crystal & space group & method & result \\
\hline
TlV2O6 & C2/m & r²SCAN & ΔE_f -2.1 eV per atom \\
Ge2 Pt1 Y1 & Cmcm & r²SCAN & worst-axis ρ_0λ 32.3 ×10⁻¹⁶ Ω m² \\
Ba6Au2N & P21/c & r²SCAN & calculated band gap 0.0 eV \\
Rh3 Sc2 Si5 & Ibam & r²SCAN & interband contribution to ε_2 at 0.5 eV 72; interband contribution to ε_2 at 0.75 eV 40; interband contribution to ε_2 at 1 eV 24; interband contribution to ε_2 at 1.25 eV 20; interband contribution to ε_2 at 1.5 eV 17; interband contribution to ε_2 at 2 eV 15 \\
Ag1 Hf2 Zn1 & P4mm & r²SCAN & interband contribution to ε_2 at 0.5 eV 49; interband contribution to ε_2 at 0.75 eV 37; interband contribution to ε_2 at 1 eV 32; interband contribution to ε_2 at 1.25 eV 31; interband contribution to ε_2 at 1.5 eV 26; interband contribution to ε_2 at 2 eV 23 \\
Ga1 Rh1 Zn1 & C2/m & r²SCAN & spectral reflectance R(λ) at 450 nm 45 %; spectral reflectance R(λ) at 550 nm 49 %; spectral reflectance R(λ) at 633 nm 53 %; spectral reflectance R(λ) at 650 nm 53 % \\
In1 Na2 Sc1 Se4 & P2/m & HSE06 & calculated minimum direct energy gap 1.76 eV; calculated SOC-corrected band gap 1.37 eV; calculated direct gap E_g,dir with spin-orbit coupling included 1.62 eV \\
At2 Ge1 H2 & C2/m & r²SCAN+rVV10 & magnitude of C_Q(H) 0.223 MHz; highest H NQR frequency 0.167 MHz; main component V_zz of the EFG tensor at At 5.25 ×10²¹ V/m²; quadrupole asymmetry parameter for astatine 0.02 \\
Sn3B3O7F & Pna21 & r²SCAN & electron effective mass m_n* (density of states) 2.1 m₀; effective density of states in the conduction band at 300 K 7.6e+19 cm⁻³; energy of the next conduction band above the lowest one 0.00 eV; effective mass of a hole (m*_h) 2.6 m₀; hole density-of-states effective mass 3.4 m₀; effective density of states at the valence band edge at 300 K 1.5e+20 cm⁻³ \\
Br4 F2 K2 Ti1 & C2/m & r²SCAN+rVV10 & shortest Ti–F bond length 1.84 Å; shortest Ti–Br bond length 2.53 Å; shortest K–F bond length 2.87 Å \\
Cu4In & I4/m & r²SCAN & optical dielectric constant (real part, 633 nm) -11; imaginary part of the dielectric function at 633 nm 1.9 \\
Ba6 Pd1 Rh1 & C2/m & r²SCAN+rVV10 & avg. Bader vol. (Ba) 49.6 Å³; avg. Bader vol. (Rh) 42.9 Å³; avg. Bader vol. (Pd) 44.0 Å³ \\
ZrMn2C2 & P-3m1 & r²SCAN & CIELAB lightness L* 75; CIELAB a* 2; color parameter b* 2; C*_ab 3 \\
Ag1 La2 Ru1 & P2/m & r²SCAN & width of the hyperbolic region 0.00 eV; absorptive part ε_2 of the interband dielectric function averaged from 800 to 2500 nm 27 \\
Hf5 N3 Zr1 & C2/m & r²SCAN & Hf 5d electron count per atom (filled states) 2.8; centroid of the occupied Hf 5d PDOS (E_F = 0) -2.36 eV; Zr 4d electron count per atom (filled states) 2.8; centroid of the occupied Zr 4d PDOS (E_F = 0) -2.29 eV; N 2p electron count per atom (filled states) 4.1; centroid of the occupied N 2p PDOS (E_F = 0) -5.25 eV \\
Ag3 Mg1 Y4 & Pmmm & r²SCAN & interband contribution to ε_2 at 0.5 eV 75; interband contribution to ε_2 at 0.75 eV 48; interband contribution to ε_2 at 1 eV 30; interband contribution to ε_2 at 1.25 eV 15; interband contribution to ε_2 at 1.5 eV 11; interband contribution to ε_2 at 2 eV 10 \\